Simulation summary

PET-MAD-S 1.6+D3(BJ) (machine-learned potential) gives CdHgMgS3 (P3m1) a lowest ω_opt(Γ) (< 0 if imaginary) of 19.16 cm-1.
HSE06 gives Ba2CoOsO6 (P4/mmm) (P4/mmm order with 67% unlike pairs) a magnetic moment of 0.68 μB/atom.